scandium-doped wurtzite AlN (27.1% of cation sites) (fully relaxed, single Al35Sc13N48 SQS) was studied in DFT (LDA), where its longitudinal acoustic velocity along c (open circuit) equals 8.98 km s⁻¹. Within DFT-PBEsol, the step along [011] on the Al-ended (100) surface of NiAl (Pm-3m) (unreconstructed, one layer high, from the vicinal (6 -1 1) surface with terraces 12.2 Å wide, third lowest-energy edge termination in PBEsol at midway chemical potentials, whose least coordinated atom is Al with 4 neighbours, with 1 more Al atom per period than the crystal and its terraces would have, for the Al atom with 13 neighbours within 2.98 Å) is found to have a z − z_bulk (z along the outward normal of the vicinal surface) of -0.05 angstrom and a mean bond strain with respect to the bulk crystal of -0.4 %. Within r2SCAN+rVV10, Pca2₁ ZrO2 with 12.5% Gd on cation sites, compensated by vacancies on 3.12% of O sites ((001) film, in-plane biaxial strain 0%, a single quasi-random Zr28Gd4O62 configuration) (remark: a more distorted form of the stress-free polar phase is lower) is found to have a mass density of 6.200 g/cm3 and an effective polar optical phonon frequency of 281 cm-1. The reaction Ru(PhEt)(Et-chd) → Ru(PhEt)* + Et-chd* (Ru(PhEt)(Et-chd) = (1-ethyl-1,4-cyclohexadiene)(ethylbenzene)ruthenium) at a full inhibitor layer of 3-hexyne (bound by hexyne → C6H9* + ½ H2; 3.2 per nm²) on pristine Ru(0001) (1.57 nm² surface unit cell) was studied in optB88-vdW//r2SCAN+rVV10 (remark: not checked against measurements; a structure isn't fully relaxed; from a constrained structure, not a true saddle; its electronic state is in doubt; the inhibitors move aside, over an unknown barrier), where its transition-state energy referenced to the reactants at infinite separation equals 7.13 eV, its Ea from the adsorbed state equals 8.09 eV and its transition-state destabilization by the inhibitor (positive if raised), inhibited minus uninhibited surface at their respective best sites equals 8.95 eV. Within r2SCAN+rVV10, ZrO2:Al,Ta (3.12 and 3.12 cat%, respectively) in the monoclinic P21/c phase (fully relaxed, single Zr30AlTaO64 SQS) is found to have an effective coordination number (ECN) of O of 3.4 and a mean interatomic distance from O to its bonded neighbors of 2.130 angstrom. the fcc Au/fcc Cu (111) interface (stack given from the bottom upwards, 3:4 matched surface cells, coherency strain up to 0.1%, azimuthal misorientation 30° between successive crystals' close-packed rows) was studied in PBEsol + Landauer transport (remark: the same calculation in r2SCAN missed its lab check; an idealized interface), where its specific resistance equals 0.259 fΩ m², its average reflection probability R for electrons incident from the lower Au side equals 8.49 %, its average reflection probability R for electrons incident from the upper Cu side equals 31.2 % and its G/A (Landauer) equals 0.7668 ×10¹⁵ S/m². MoO2Cl2 adsorbed on a full inhibitor layer of 1,3-diisopropylimidazol-2-ylidene (bound by IiPr → IiPr*; 0.9 per nm²) on amorphous Al2O3 with 7.2 OH per nm² (1.11 nm² cell) was studied in HSE06-D3(BJ)//r2SCAN+rVV10 (remark: not checked against measurements; one patch of a glass that a learned potential made; the slab has a lower form), where its molecular adsorption energy (negative if bound) equals -1.87 eV. substitutional O at the N site in an amorphous SiO2 stack between TiN(001) electrodes with 1.7 extra O/nm² (in the electrode, 4.2 Å from interface 2, coordinated by 6 Ti, 8.6×10¹³ cm⁻²) was studied in DFT-PBEsol (remark: one site in one model; not checked against measurements), where its defect formation energy for electrons exchanged with the electrode Fermi level, with respect to O2 and N2 molecules equals -1.47 eV. Within r2SCAN ΔSCF on r2SCAN+rVV10 geometries, an O atom (bonded to H and C) of intact adsorbed HCOOH on surface of dried amorphous SiO2, with exposed Si atoms under strain and 1.4 free OH per square nanometre (at a coverage of 0.69/nm²) (remark: its lab check passed, but had no case like this; one small patch, and a learned potential made the glass; the surface is metastable, as it has a lower form; at best metastable, as a reacted form is lower) is found to have an initial-state term of ΔEB(O 1s) relative to the substrate line of 3.72 eV. the Al-rich antiphase boundary on (1 0 0) with displacement vector 1/2[1 -1 0] in L12 Al3Sc was studied in DFT-r2SCAN, where its largest void radius, taken to atomic centers with no atomic radius subtracted equals 2.04 angstrom. Within PBE0-D3(BJ)/SMD//B3LYP-D4, the splitting of the Si-H bond of the SiGe model compound Si(GeH3)2(OH)-H by the F⁻ anion in water (associative attack at 1 molar etchant, with 3 more water molecules included explicitly) (remark: this method missed its lab check; the change with temperature is unreliable; rough, as its top isn't a saddle) is found to have a decadic logarithm of the Eyring–Polanyi rate per bond in s⁻¹ at 80 °C with etchant at 1 mol dm⁻³ of -2.1. Within r2SCAN+rVV10, a freestanding Hf0.5Zr0.5O2 membrane with (011) faces and 8 cation layers, derived from the monoclinic P21/c polymorph (Hf and Zr alternating plane by plane, 1 surface O swapped for 2 F apiece on each side of a cell of area 38 Å²) (remark: not checked against measurements) is found to have an average cation Bader charge in cation layer 1 (counted from the surface with the higher vacuum level) of 2.67 e, an average cation Bader charge in cation layer 2 (counted from the surface with the higher vacuum level) of 2.67 e, an average cation Bader charge in cation layer 3 (counted from the surface with the higher vacuum level) of 2.66 e, an average cation Bader charge in cation layer 4 (counted from the surface with the higher vacuum level) of 2.66 e, an average cation Bader charge in cation layer 5 (counted from the surface with the higher vacuum level) of 2.66 e and an average cation Bader charge in cation layer 6 (counted from the surface with the higher vacuum level) of 2.66 e. Within r2SCAN+rVV10, Ga-doped m-Hf0.5Zr0.5O2 (P21/c), 6.25 cat% Ga, with 1.56% compensating O vacancies (Hf15Zr15Ga2O63 SQS supercell, one configuration, matched to the polar phase's (111) plane at +2% biaxial strain, own lowest-energy orientation) (remark: not checked against measurements) is found to have a total energy difference with respect to the Pca2_1 ferroelectric film of 1.6 meV per formula unit. Within LAK on r2SCAN geometries, an In atom (neighbours O at 2.07, 2.13, 2.13, 2.17 and 2.17 Å; nearest metal Ga at 2.98 Å; 4.66 Å from the defect) at an O vacancy holding one H (charge 0; as H on metal; the missing O was bonded to 2 Ga and 1 Zn; nearest metals Zn at 1.7 Å, Ga at 1.7 Å, Ga at 2.7 Å, Ga at 3.6 Å and In at 3.8 Å) in amorphous InGaZnO4 of low density (4.75 g/cm³) (remark: not checked against measurements; a learned potential made the glass; it may ionize in a larger cell; the isotropic part lacks core polarization; this form is never the stable one in HSE06) is found to have a ¹¹⁵In isotropic hyperfine coupling constant of 100 MHz, a ¹¹⁵In hyperfine interaction along the principal axis of weakest coupling of 98.0 MHz, a ¹¹⁵In HFCC (intermediate-magnitude principal component) of 101 MHz and a strongest principal hyperfine coupling to the indium-115 nucleus of 102 MHz. gaseous SiF3(OSiH3)⁻ (doublet, anion of: trifluoro(siloxy)silane) was studied in ωB97X-D3(BJ) (remark: the ion is at best metastable), where its central Si partial charge (Hirshfeld) equals 0.31 e, its lowest F Hirshfeld atomic charge equals -0.31 e, its highest q_Hirshfeld among the F atoms equals -0.27 e, its Hirshfeld charge on the siloxo ligand equals -0.47 e, its Hirshfeld spin population on the central Si atom equals 0.55 and its lowest Hirshfeld spin population on a single F atom equals 0.02. The reaction CH3* → CH2* + H* (decomposition of an adsorbed fragment; the group's H moves to a surface Si atom that is two bonds from its site) at two neighbouring top atoms (Si-CH3 and bare Si) on otherwise H-covered 4H-SiC(0001) (surface cell area 0.98 nm²) was studied in r2SCAN+rVV10, where its new H-Si bond length in the product equals 1.49 angstrom. GeH4 on bare C54-phase TiSi2(001) (associative (non-dissociative) adsorption at 0.64 nm⁻²) was studied in r2SCAN+rVV10 (remark: partly dissociated, with a bond stretched by over 18%; the thin slab distorts; the surface is metastable, as it has a lower form; at best metastable, as a reacted form is lower in r2SCAN+rVV10), where its shortest interfacial Ge-Ti bond, adsorbate Ge to substrate Ti equals 2.99 angstrom, its shortest interfacial Ge-Si bond, adsorbate Ge to substrate Si equals 2.68 angstrom, its shortest interfacial H-Ti bond, adsorbate H to substrate Ti equals 1.88 angstrom and its largest Ge-H bond length change upon adsorption equals 0.277 angstrom. Within optB88-vdW//rev-vdW-DF2, the reaction Mo(C6H6)2(g) + 4 O3(g) → Mo(s) + C6H6(g) + 6 CO2(g) + 3 H2(g) (remark: this method missed its lab check, putting depositions too far uphill) is found to have a ΔE_rxn (electronic) of -30.72 eV, a ΔG at 200 °C with each gas at 1 bar of -34.20 eV, a ΔG at 300 °C with each gas at 1 bar of -34.86 eV and a ΔG at 400 °C with each gas at 1 bar of -35.52 eV. A scandium-on-hafnium substitution (Sc_Hf) in t-hafnium(IV) oxide was studied in r2SCAN with HSE06 band edges (remark: this method missed its lab check on levels), where its zero-phonon line energy E_ZPL for capture of an electron by the defect with charge 0 equals 5.51 eV, its Franck-Condon shift dFC for capture of an electron by a center of charge 0 equals 1.78 eV, its average vibrational quantum for electron capture by a centre of charge 0 equals 47 meV, its Huang–Rhys factor S (lower bound, electron capture, q = 0) equals 38.1, its classical electron capture barrier ΔEb (initial charge 0) equals 1.95 eV and its full width at half maximum of the emission band at 300 K for electron capture at charge 0 equals 0.80 eV. A lattice vacancy (V_C) in carbon (#227) (total magnetic moment 0 μB for q = 0 and 1 μB for q = -1, metastable configuration at q = -1) was studied in DFT-r2SCAN (remark: the spin is unsure; may be a broken-symmetry spin state; such values missed their lab check), where its lattice relaxation energy in charge state 0, starting from the relaxed structure of charge state -1 equals 0.11 eV, its electron–phonon coupling strength (Huang–Rhys factor) in charge state 0, from the geometry of charge state -1 equals 1.3, its effective mode energy in charge state 0, one-dimensional 0/-1 configuration coordinate equals 83 meV, its lattice relaxation energy in charge state -1, starting from the relaxed structure of charge state 0 equals 0.10 eV, its electron–phonon coupling strength (Huang–Rhys factor) in charge state -1, from the geometry of charge state 0 equals 1.2 and its effective mode energy in charge state -1, one-dimensional 0/-1 configuration coordinate equals 79 meV. The reaction AlH3(NMe3) → AlH3* + NMe3 (AlH3(NMe3) = trihydrido(trimethylamine)aluminium) on a-Si3N4 with 4.3 NH2/nm² and 4.3 NH/nm² (1.16 nm² surface unit cell) was studied in HSE06-D3(BJ)//r2SCAN+rVV10 (remark: not checked against measurements; its edge-sharing tetrahedra may be unusually reactive; one patch of a glass that a learned potential made; the slab has a lower form), where its reaction energy from the separated reactants to the adsorbed products equals -1.04 eV, its net reaction energy with reactants and products at infinite separation equals -0.47 eV and its desorption energy of the gaseous by-product equals 0.58 eV. gaseous NbI5 (10 Pa mixed with 100 Pa of N2) was studied in unimolecular rate theory on ωB97M-V//PBE0-D3(BJ) (remark: this method missed its lab check on main-group rates; unsure, as CCSD(T) disagrees), where its log10(k_max / s⁻¹) for total one-step unimolecular decomposition at 100 °C, with k_max an upper bound equals 1.9, its log10(k_max / s⁻¹) for total one-step unimolecular decomposition at 200 °C, with k_max an upper bound equals 3.8, its log10(k_max / s⁻¹) for total one-step unimolecular decomposition at 300 °C, with k_max an upper bound equals 4.9 and its log10(k_max / s⁻¹) for total one-step unimolecular decomposition at 400 °C, with k_max an upper bound equals 5.5. Within RPA@PBEsol//r2SCAN+rVV10, AlMe2Cl adsorbed on TiN(111), with a full layer of O in the places of the next N, and H on one O in three (associative (non-dissociative) adsorption at 1.08 nm⁻²) (remark: not checked against measurements; an idealized termination; counts from the monomer, though the vapour can be largely dimers) is found to have an adsorption energy, defined as E(adsorbate/surface) − E(surface) − E(free adsorbate) of -1.71 eV. Within B3LYP-D4/C-PCM, the third transition state in the aqueous oxidation of the Ge-H bond of GeF3-H by HO2⁻ (3 further explicit waters, etchant at 1 mol/L, multistep oxidation; at this point: Ge-O forms) is found to have a Ge-H bond distance (bond to the leaving group) of 1.527 angstrom, a magnitude of the imaginary vibrational frequency of 53 cm-1, a Ge···O distance for the bond being formed of 2.976 angstrom and an angle θ between the incipient bond and the bond to the leaving group (LG) of 69 °. Within ωB97M-V//ωB97X-D3(BJ), the gas-phase dissociative ionization e⁻ + InBr3(py) → InBr2(py) + Br⁺ + 2 e⁻ (py: pyridine) (remark: not checked against measurements) is found to have a thermodynamic threshold (T = 0 K) of 15.15 eV. the reaction SiCl3OC(CH3)(CHC(CH3)(O))* → SiCl2OC(CH3)(CHC(CH3)(O))* + Cl* on Si-terminated IrSi(011) (axes b < a < c) was studied in optB88-vdW//rev-vdW-DF2 (remark: not checked against measurements; a lower, chelated state may have been missed), where its surface reaction energy ΔE, each adsorbate in its own cell equals -1.13 eV. Within transition-state theory on ωB97M-V//r2SCAN+rVV10, the reaction H* + H* → H2(g) (recombinative desorption; both atoms leave one Ge atom) with both atoms from the first of two neighbouring top atoms that aren't dimerised (GeH-H and GeH-H) on H-covered Si(001)-2×1, with its top layer of Ge (2.36 nm² cell) (remark: r2SCAN+rVV10 missed its lab check on barriers) is found to have a log10[k(400 °C)/s⁻¹] of 0.7, a log10[k(600 °C)/s⁻¹] of 3.7, a log10[k(800 °C)/s⁻¹] of 5.6 and a log10[k(1000 °C)/s⁻¹] of 6.9. Within ωB97M-V//r2SCAN+rVV10, NH3 on an isolated monolayer of WS2 (associative (non-dissociative) adsorption at 0.72 nm⁻²) (remark: not checked against measurements) is found to have an adsorption energy, defined as E(adsorbate/surface) − E(surface) − E(free adsorbate) of -0.17 eV. the gas-phase dissociation AlBr3(NCMe)⁺ → AlBr3 + MeCN⁺ (NCMe: acetonitrile) was studied in ωB97M-V//ωB97X-D3(BJ) (remark: not checked against measurements), where its dissociation energy D_0 equals 3.93 eV. an adlayer of acac on Al-terminated RuAl(100) (1.07 nm² cell, acac: acetylacetonate) was studied in optB88-vdW//rev-vdW-DF2 (remark: not checked against measurements; lies above a mixture of thinner and denser layers in rev-vdW-DF2), where its adlayer formation energy per adsorbate at 1.9 nm⁻², from CH4(g), H2O(g) and H2(g) equals 2.51 eV. Within DFT-r2SCAN, interstitial C at the metastable form of the Σ5 (310)[001] symmetric tilt grain boundary in θ-CuAl2 (solute coverage of one atom per 0.91 nm²) (remark: not checked against measurements; a lower structure may exist) is found to have a ground-state-site segregation energy from an interstitial site in bulk CuAl2 (negative if energetically favourable) of -0.68 eV. Within DFT-r2SCAN, a Zn atom (bonded to 4 O; 2.96 Å from the defect) at interstitial H (charge -1; as a hydroxyl; nearest metals Ga at 2.4 Å, In at 2.7 Å, In at 2.8 Å, Zn at 3.0 Å and In at 3.0 Å) in amorphous In-Ga-Zn oxide (In:Ga:Zn = 1:1:2) (remark: not checked against measurements; a learned potential made the glass; it may ionize in a larger cell; metals trap two of the electrons, and in HSE06 such forms are almost never as stable as charge +1; includes a lasting rearrangement of the glass; without the cell's charged background, about 0.2 eV higher per unit of positive charge; with the core hole its sign may differ) is found to have an initial-state contribution to the Zn 1s binding energy shift from the average over Zn atoms in the defect-free film of 0.06 eV and an initial-state chemical shift of the Zn 1s XPS binding energy from the same atom's defect-free value of 0.42 eV.